First-principles data

Ga4In3Sb7 (R3m) by r2SCAN => density 5.543 g/cm³, mean distance to the nearest neighbour 2.695 Å, lattice constant a 4.466 Å, lattice constant c 76.77 Å, mean distance from the Sb site to its 4 nearest neighbours 2.739 Å
Rh2Re (Immm) by PBEsol => calculated band gap 0.0 eV
AlHfSr2O6 (Fm-3m) by PBEsol => density of states within about 0.2 eV of the Fermi level 0.479 states/eV per atom, shear modulus (Hill average) 90.74 GPa, Young's modulus (Hill average) 229.9 GPa, elastic constant C11 303.4 GPa, elastic constant C12 95.08 GPa, elastic constant C44 82.74 GPa
Li3ClI2 (Imm2) by r2SCAN => lowest optical phonon at the zone centre (negative if imaginary) 45.76 cm⁻¹, mean electronic relative permittivity 2.898, long-wavelength refractive index (mean over directions) 1.702
NaTaF6 (P42/mcm) by PBEsol => static permittivity 15
InScTe2 (Cm) by r2SCAN+SOC => volume 31 Å³/atom
strontium thioaluminate (I422) by PBEsol => energy of formation -1.5 eV/atom
Cd2KRbCl4Br2 (I4/mmm) by PET-MAD-S 1.6 (machine-learned potential) => shear modulus (Hill average) 14.55 GPa, Young's modulus (Hill average) 38.04 GPa, highest zone-centre vibration of the computed cell 278.7 cm⁻¹, Poisson's ratio (Hill average) 0.307, longitudinal speed of sound in a polycrystal 3.795 km/s, transverse speed of sound in a polycrystal 2.001 km/s
GaIn2As2Sb (P-3m1), +3.38% shear strain between [0001] and [1-100] by HSE06 => density of states within about 0.2 eV of the Fermi level 0.435 states/eV per atom
CsNS3 (R3m) by MS-B86bl (remark: doubtful: it includes the strain energy of another functional's geometry) => energy of formation 0.0 eV/atom
strontium superoxide (P2/m) by r2SCAN+rVV10 => density of states within about 0.2 eV of the Fermi level 1.143 states/eV per atom
TiCrNaS4 (Cm), at 5 GPa by HSE06 (remark: without LO-TO splitting) => top optical phonon 427 cm-1
BiAlScLiO6 (R3) by LDA (remark: doubtful: it includes the strain energy of another functional's geometry) => energy of formation -2.6 eV/atom
BiCuO2 (P63/mmc) by r2SCAN => mean electron mass 0.42 m_e
SrCAs2 (R-3m) by PBEsol (remark: doubtful) => static permittivity 18
Zr6Mo2TiN3 (C2/m) by HSE06 => density of states within about 0.4 eV of the Fermi level 0.512 states/eV per atom, highest zone-centre vibration of the computed cell 737.4 cm⁻¹, energy of mixing from MoZr2N and TiZr2N in the Immm structure -19.22 meV/atom
InHg2CuS4 (Cm) by PBEsol (remark: without LO-TO splitting) => top optical phonon 313 cm-1
Zn2CdS3 (Cc) by evGW0@PBEsol => calculated band gap 2.8 eV
Rh2SrB2N (I4/mmm) by HSE06 => energy of formation -0.9 eV/atom
MgPtPdSn (Pmmm) by PBEsol => lowest optical phonon at the zone centre (negative if imaginary) 77.93 cm⁻¹
ZnPtHfMg (F-43m) by BEEF-vdW => density of states within about 0.2 eV of the Fermi level 0.485 states/eV per atom, mean Fermi velocity 4.410 10⁵ m/s, shear modulus (Hill average) 44.55 GPa, Young's modulus (Hill average) 118.7 GPa, elastic constant C11 147.6 GPa, elastic constant C12 103.5 GPa
NaSeO4 (P-1) by r2SCAN => shear modulus (Hill average) 16.08 GPa, Young's modulus (Hill average) 41.41 GPa, Poisson's ratio (Hill average) 0.288, longitudinal speed of sound in a polycrystal 4.073 km/s, transverse speed of sound in a polycrystal 2.224 km/s
InScO3 (Imma) by HSE06 (remark: without LO-TO splitting) => top optical phonon 688 cm-1
SnB2O3H2 (P31m), on the lattice of SnB2O3F2 by rVV10 (remark: without LO-TO splitting) => top optical phonon 2254 cm-1